Within transition-state theory on HSE06-D3(BJ)//r2SCAN+rVV10 with a ωB97M-V cluster correction, the etch step (*O)3SiF + HF(g) + HF(g) → (*O)2SiF2 + *OH + HF(g) (HF breaking the Si-O back bond, with a second HF as the proton's relay) on α-cristobalite SiO2(101) with 4.9 NH2 per nm² (1.63 nm² cell) (remark: r2SCAN+rVV10 missed its lab check on barriers; the products lie above the transition state; the surface is metastable, as it has a lower form) is found to have a log10 of the rate constant of crossing the barrier in s⁻¹ (from the adsorbed state, 25 °C) of -11.3, a log10 of the rate constant of crossing the barrier in s⁻¹ (from the adsorbed state, 250 °C) of -1.4 and a log10 of the rate constant of crossing the barrier in s⁻¹ (from the adsorbed state, 600 °C) of 3.9.